Computed values

DFT (r2SCAN) run on amorphous In-Ga-Zn oxide (In:Ga:Zn = 4:1:1), O atom (bonded to 2 In and 1 Zn; 2.50 Å from the defect) at interstitial H (charge +1; as a hydroxyl; nearest metals Zn at 2.3 Å, Ga at 2.5 Å, In at 2.6 Å, In at 3.4 Å and In at 3.4 Å) (remark: such values missed their lab check; a learned potential made the glass; includes a lasting rearrangement of the glass) finished: NQCC C_Q for ¹⁷O = 3.81 MHz, quadrupole asymmetry parameter η = 0.61